crystal  symmetry  method  D(E_F) [per eV per atom]
La5Rh3Ga2  No. 199  r²SCAN  1.08
SrRh3Ge2  No. 191  r²SCAN  0.32
SrNi2P4  Fddd  r²SCAN  0.34
Ni3Zn  No. 221  r²SCAN  0.62
Ti10GeBi6  No. 162  r²SCAN  0.65
Rb4AgNp3O12  No. 229  r2SCAN+U  0.16
Ca2Ni2P  C2/c  r²SCAN  0.50
FeCo  No. 65  r²SCAN  0.48
La4AsS3  No. 139  r2SCAN+rVV10  0.49
Au4GeP10  No. 160  r²SCAN  0.098
Nb4GaC2N  No. 187  r²SCAN  0.43
Y3Mg3Rh2Pt  No. 189  r²SCAN  0.65
NbTe5  Cmcm  r2SCAN+rVV10  0.40
La6Ag5  No. 71  r²SCAN  1.11
Sc4InS2  No. 63  r²SCAN  0.65
CaSc5Ag6  No. 71  r²SCAN  0.73
MnNi2Ir6  No. 2  r²SCAN  0.88
Ca3Tl5  No. 63  r²SCAN  0.40
Mo3RhB3  No. 63  r²SCAN  0.47
PrCo3Ga2  No. 191  r²SCAN  0.63
LaSc5Zn6  No. 71  r²SCAN  0.87
Y4Cu3Ag  Pmmm  r²SCAN  0.54
Pd4Cu5  No. 71  r²SCAN  0.37
TmCo2Ge2  No. 139  r²SCAN  0.34